DFT results

Within hybrid DFT (HSE06), monoclinic InGa2Te3 (space group C2/m) is found to have a theoretical least direct gap of 1.89 eV, a theoretical band gap with spin-orbit coupling of 1.77 eV, a density of 4.99 g/cm³ and an energy above competing phases of 17 meV/atom. Within r²SCAN+rVV10, monoclinic Rb2SiSeS2 (space group C2/m) is found to have a theoretical band gap of 2.98 eV. orthorhombic Na2Zn3 (001) (space group Immm) was studied in DFT (r2SCAN), where its work function equals 2.13 eV. orthorhombic Mg2InSbN4 (space group Pmn21) was studied in r²SCAN+rVV10, where its formation energy equals -0.50 eV per atom. Within DFT (r2SCAN), rhombohedral ErZr2Fe9 (11-26) (space group R-3m) is found to have a surface energy of 2.23 J/m². Within DFT (r2SCAN), SrPtSb (space group P-6m2) is found to have a magnetic moment of 0.00 μB per atom. orthorhombic Ca23NiHf4O32 (space group Cmmm) was studied in DFT (r2SCAN), where its bulk modulus equals 110 GPa. Within DFT (r2SCAN), Zr8NbV15O56 (space group R3) is found to have a magnetic moment of 0.00 μB per atom. Within r²SCAN+rVV10, hexagonal Y10Sb3Te3 (space group P-62m) is found to have an elongation of the equilibrium shape of 1, a flatness of the equilibrium shape of 1, a share of the equilibrium shape on its main form of face of 40 %, a mean surface energy of the equilibrium shape of 1.02 J/m², a formation energy of a 5 nm particle of -0.910 eV per atom and a sphericity of the equilibrium shape of 0.96. monoclinic Pb2Zn(BO3)2 (space group C2/m) was studied in DFT (r2SCAN), where its magnetic moment equals 0.00 μB per atom. cubic YIn7Al24P32 (space group P-43m) was studied in r²SCANh, where its magnetic moment equals 0.00 μB per atom. Within r²SCAN+U, alpha-manganese(IV) oxide is found to have a mean surface energy of the equilibrium shape of 1.16 J/m², a share of the equilibrium shape on its main form of face of 38 %, a flatness of the equilibrium shape of 1, an elongation of the equilibrium shape of 1.63, a sphericity of the equilibrium shape of 0.90 and a formation energy of a 5 nm particle of -1.720 eV per atom. Within DFT (r2SCAN), orthorhombic NaCu2NbS4 (space group Ama2) is found to have a density-of-states mass of the electrons of 3.36 mₑ, a density-of-states mass of the holes of 3.37 mₑ, an electrons' least distance to the next band, among the states near their edge of 0.00 eV, an electron mass in the lightest direction of 0.94 mₑ, an electron mass in the heaviest direction of 48.35 mₑ and a distance from the electrons' edge to the other spin's of 0.00 eV. Cu2ZnGeTe4 (space group I-4) was studied in HSE06+D3, where its theoretical band gap equals 0.72 eV. Within hybrid DFT (HSE06), monoclinic SrCaLaNbO6 (space group Pc) is found to have a theoretical band gap of 5.15 eV. orthorhombic Nb5GaC2 (010) (space group Immm) was studied in DFT (r2SCAN), where its work function equals 3.50 eV. The (100) surface of TiV2O7 (space group Pa-3) was studied in r²SCAN+U, where its adsorption energy of H on an anion equals -0.42 eV. triclinic Pd4Te3Cl4 (011) (space group P-1) was studied in HSE06, as a correction to r²SCAN+rVV10, where its ionisation energy by HSE06 at the most stable face equals 6.50 eV and its electron affinity by HSE06 equals 5.15 eV. Within DFT (r2SCAN), the (107) surface of Fe3Pt2 (space group I4/mmm) is found to have a surface energy of 2.12 J/m². Within RPBE, orthorhombic LiNiCu2 (021) (space group Cmmm) (remark: on (021), O next to Cu, Li and Ni, H to Cu and Ni) is found to have an energy of H2O's fragments side by side in RPBE of -0.51 eV. CsK4CuAs2 (space group P63/mmc) was studied in r²SCAN+rVV10, where its formation energy equals -0.46 eV per atom. Within r²SCAN+rVV10, Cs2TeSe2 (space group Cmc21) is found to have a volume of 38.5 Å³ per atom. Within r²SCAN+rVV10, monoclinic ordered MgSnAs0.5P1.5 (100) (space group C2) is found to have a surface energy of 0.96 J/m². Within DFT (r2SCAN), monoclinic CuZn3InS5 (312) (space group Cm) is found to have a surface energy of 0.54 J/m².